According to r2SCAN+U+rVV10, CuSeCl5 in #5 has a ρ_calc of 3.22 g cm⁻³.

In the lab, SnHg2Se4 (thiogallate (defect chalcopyrite), I-4) shows a density of 7.03 g/cm³. According to r2SCAN+rVV10, SnHg2Se4 in #19 has a ρ_calc of 6.95 g cm⁻³, an energy above the convex hull of competing phases of 46 meV per atom and an E_coh of 2.54 eV atom⁻¹.

At the r²SCAN level, CdLi in #187 shows a net magnetization of 0.0 μB per atom.

According to r2SCAN+rVV10, SnLiB6 in #64 has a volume per atom of 10 Å3/atom.

According to r²SCAN, Al2AuTa3C in #227 has a formation energy per atom of -0.6 eV atom⁻¹.

At the r²SCAN level, the (001) surface of ThHfZr4Ge2O16 in P2 shows a surface energy σ of 1.1 J m-2.

According to r2SCAN+rVV10, Ta2SnIn2O6 in #148 has a volume per atom of 16 Å3/atom.

According to r²SCAN, YSiAsO6 in P312 has an incompressibility of 196 GPa.

According to an optimally tuned hybrid with spin-orbit coupling, LaCsS2 in #166 has a computed Eg of 4.0 eV.

According to Boltzmann equation in r2SCAN, with Mg's mass set to 1, Zr4MgN6 in #12 (temperature: 300, mass of: Mg, mass: 1.0) has an off-diagonal share of the phonon thermal conductivity at room temperature from r2SCAN Boltzmann transport with one atomic species assigned a different mass of 6.84 %, a four-phonon contribution to the total scattering rate of heat-carrying phonons at room temperature with one element's mass modified (BTE, r2SCAN) of 11.6 %, a Λ50 at room temperature (phonon BTE, r2SCAN, mass of one element changed) of 52.5 nm, a κL along a at room temperature (BTE, r2SCAN, one element's mass modified) of 7.90 W/m·K, a b-direction κph at room temperature from the Peierls–Boltzmann equation at the r²SCAN level, with one element assigned a different atomic mass of 5.92 W/m·K and a κL along c at room temperature (r2SCAN BTE, mass of one atomic species changed) of 7.75 W/m·K.

At the r²SCAN level, dizirconium carbide (Zr2C) in #136 shows an incompressibility of 162 GPa.

At the r²SCAN level, CsSnSb in P3m1 shows an incompressibility of 23 GPa.

At the HSE06 level, Mg2GeSe3 in #44 shows a computed minimum vertical gap between the valence and conduction bands of 1.84 eV and a computed band gap with SOC of 1.61 eV.

As measured, Fe0.75Rh0.25 (alloy) has a saturation moment per atom of 2.39 μB (0 K). According to r²SCAN, RhFe3 in #223 has a max. atomic moment of 2.99 Bohr magnetons, a spontaneous magnetization of 2.16 T, a magnitude of the spin polarization at the Fermi level of 41 % and an energy by which FM order is favored over the best competing order of 204 meV per magnetic atom.

At the derived from AMSET without the carriers' screening of phonons (r2SCAN's bands fitted to HSE06's, with spin-orbit coupling), and from the phonons' Boltzmann equation (r2SCAN+rVV10) level, Sr2HfSe4 in Pbam (temperature: 300) shows a figure of merit zT at 900 K and optimal electron doping, with κl scaled from its 300 K value of 0.57.

According to DD-RSH-CAM with spin-orbit coupling, GaAlSb2 in P-4m2 has a computed Eg^dir − Eg (DD-RSH-CAM) of 0.17 eV.

According to r²SCAN, the (100) surface of CsBaBi in Pnma has an IP of 2.2 eV.

At the r²SCAN level, ScSbO4 in #119 shows a ρ_calc of 4.80 g cm⁻³, an energy above the convex hull of competing phases of 46 meV per atom and an E_coh of 5.50 eV atom⁻¹.

According to r2SCAN+rVV10, the (01-14) surface of Ca3Y3Bi2Te4 in P-3m1 has a surface energy σ of 0.6 J m-2.

At the r2SCAN+rVV10 level, CuPS in #62 shows a net magnetization of 0.0 μB per atom.

At the r²SCAN level, a (001)-oriented surface of Nb13ZrN in #123 shows a surface energy σ of 2.1 J m-2.

According to Boltzmann equation in r2SCAN+U, dolomite-type MnSnB2O6 (temperature: 300) has a mean relative phonon linewidth at room temperature (BTE, r2SCAN+U) of 1.16 % and a wave-like tunneling fraction of the lattice thermal conductivity at room temperature from the Boltzmann transport equation with r2SCAN+U of 2.08 %.

According to HSE06, ZrBe4SrO7 in #186 has a computed Eg of 6.5 eV.

At the r2SCANh level, Na2AgAuS2 in C2/m (remark: without LO-TO splitting) shows a highest optical phonon frequency at Γ of 325 cm⁻¹.